* reaction Rh(Me-amd)(CO)2* → Rh(CH3NC(CH3)NCH2)(CO)2* + H* on Rh(111) precovered with 10.2 H per nm², 1.57 nm² cell, Me-amd: N,N'-dimethylacetamidinate: harmonic transition-state theory on rev-vdW-DF2 (remark: this method missed its lab check on clean surfaces' barriers; a ligand is bound by another atom than usual; may be too fast, as any rise to the separated fragments isn't counted) decadic logarithm of the forward rate coefficient in s⁻¹ at 200 °C 7.9, decadic logarithm of the forward rate coefficient in s⁻¹ at 300 °C 9.1, decadic logarithm of the forward rate coefficient in s⁻¹ at 400 °C 10.0
* reaction MoH2(EtCp)2* → MoH2(cyclo[C(CH2CH2)CHCHCHCH])(EtCp)* + H* on Mo(110) precovered with 9.1 O per nm², slab area 1.75 × 10⁻¹⁴ cm² per cell: harmonic transition-state theory on optB88-vdW//rev-vdW-DF2 (remark: the same calculation in rev-vdW-DF2 missed its lab check on clean surfaces' barriers; an adsorbate's ring lies on the surface, and has nearly left its metal; may be too fast, as any rise to the separated fragments isn't counted) decadic logarithm of the forward rate coefficient in s⁻¹ at 200 °C 0.8, decadic logarithm of the forward rate coefficient in s⁻¹ at 300 °C 2.7, decadic logarithm of the forward rate coefficient in s⁻¹ at 400 °C 4.0
* step Ru(acac)2(CO)2* → Ru(acac)(CO)2* + acac* on an Ru(10-15) slab carrying 5.9 preadsorbed CO per nm², 1.69 nm² cell, acac: acetylacetonate: harmonic transition-state theory on optB88-vdW//rev-vdW-DF2 (remark: the same calculation in rev-vdW-DF2 missed its lab check on clean surfaces' barriers; DFT didn't follow the whole path; may be too fast, as any rise to the separated fragments isn't counted) decadic logarithm of the forward rate coefficient in s⁻¹ at 200 °C 2.8, decadic logarithm of the forward rate coefficient in s⁻¹ at 300 °C 4.9, decadic logarithm of the forward rate coefficient in s⁻¹ at 400 °C 6.4
* the reaction OCFO* → CFO* + O* on Ir(100): harmonic transition-state theory on r2SCAN+rVV10//rev-vdW-DF2 (remark: the same calculation in rev-vdW-DF2 missed its lab check on barriers) decadic logarithm of the forward rate coefficient in s⁻¹ at 200 °C 5.2, decadic logarithm of the forward rate coefficient in s⁻¹ at 300 °C 6.4, decadic logarithm of the forward rate coefficient in s⁻¹ at 400 °C 7.2, lg(k_rev/s⁻¹) at 300 °C, site-normalised, unit coverages 6.2